Q: What does DFT (PBEsol) give for the band of the C-H stretch of CH bonded to two O (one mode per cell) at the reacting site after the step O-Ru(C5H5)* + HCOOH → O-Ru(O2CH)* + CpH (earlier: RuCp2 binds at O-H and loses Cp as CpH) on α-cristobalite SiO2(101) with a single-silanol density of 4.9 nm⁻² (1.6 nm² surface cell) (remark: such values missed their lab check in r2SCAN+rVV10; the product may have lower forms)?
A: The ω_harm is 3027 cm⁻¹.

Task: estimate the rev-vdW-DF2 result for the band of the symmetric Mo-O stretch of O bonded to Mo (one mode per cell) at the reacting site after the step O-H* + MoO2Cl2 → O-MoO2Cl* + HCl on Si0.5Ge0.5(100), with OH on each dimer's Si and H on its Ge, on alternate sides of the row (1.2 nm² cell) (remark: one random arrangement of the alloy; the product may have lower forms).
Answer: ω_harm 955 cm⁻¹

Task: estimate the DFT (PBEsol) result for the band of the Al-O stretch of OH bonded to two Al (3 modes per cell) at the reacting site after the step O-H* + HfCl4 → O-HfCl3* + HCl on hydroxylated α-Al2O3(0001), with 15.3 bridging OH per nm² (1.4 nm² cell) (remark: such values missed their lab check in r2SCAN+rVV10; the product may have lower forms; less sure, as it couples to atoms that were held).
Answer: intensity-weighted band center in the harmonic approximation 679 cm⁻¹

Task: estimate the r²SCAN+rVV10 result for the band of the rock of CH2 bonded to Al and C (mixed with the Al-C stretch of CH2 bonded to Al and C; the lower in wavenumber of 2 such; one mode per cell) at the reacting site after the step O-H* + AlEt3 → O-AlEt2* + C2H6 on hydroxylated monoclinic HfO2(-111), with 2.3 terminal OH and 2.3 bridging OH per nm² (1.3 nm² cell) (remark: such values missed their lab check in r2SCAN+rVV10; the product may have lower forms).
Answer: ω_harm 555 cm⁻¹

Task: estimate the rev-vdW-DF2 result for the band of the Ge-H stretch of GeH bonded to Ge and two Si (one mode per cell) at the reacting site before the step Br* + H* → HBr(g) (at the two atoms of one dimer (Ge-Br and Ge-H)) on Si (001) (2×1 phase, H-capped elsewhere) (2.4 nm² surface cell).
Answer: ω_harm 1995 cm⁻¹

Task: estimate the r2SCAN meta-GGA result for Si substituting for La next to an O vacancy defect in hexagonal lanthanum(III) oxide (P-3m1) (charge +2, at a 6-fold site of O, C1 but nearly Cs symmetry, local vibrational mode: the 4th highest of 4) (remark: its lab check passed, but had no case like this).
Answer: harmonic vibrational wavenumber 773 cm⁻¹ and harmonic LVM frequency ω with ³⁰Si instead of ²⁸Si as the defect Si atom 764 cm⁻¹

Task: estimate the r²SCAN+rVV10 result for the band of the bend of OH bonded to Ga and In (the 4th highest in wavenumber of 4 such; one mode per cell) at the reacting site before the step O-H* + WF6 → O-WF5* + HF on amorphous InGaZnO4 with 6.9 OH per nm² (1.2 nm² cell) (remark: such values missed their lab check in r2SCAN+rVV10; one small patch, and a learned potential made the glass; less sure, as it couples to atoms that were held).
Answer: ω_harm 392 cm⁻¹ and harmonic vibrational frequency upon H-to-D isotopic substitution 316 cm⁻¹

Q: What does r²SCAN+rVV10 give for the band of the rock of SiH2 bonded to C and Si (mixed with the motion of the slab's own bonds; one mode per cell) at the reacting site after the step SiH3CH3(g) → SiH2CH3* + H* (at the two atoms of one dimer (bare Si and bare Si)) on 2×1 reconstruction of clean Si0.25Ge0.75(001) (2.5 nm² surface cell) (remark: the product may have lower forms)?
A: The ω_harm is 451 cm⁻¹.